DFT results

| formula | case | method | remark | thermodynamic charge-state transition energy (+2/+1) measured from the valence band top of amorphous ZrO2 [eV] |
|---|---|---|---|---|
| V_O defect in the interface region of a-ZrO2 on a-Al2O3 | 5.4 Å into the amorphous ZrO2 from interface 1, at a site bonded to 3 Zr | TASK | one site in one model; a metastable level in HSE06; the glass itself may hold the carrier; a lower structure may be missing; the same calculation in HSE06 missed its lab check | 3.69 |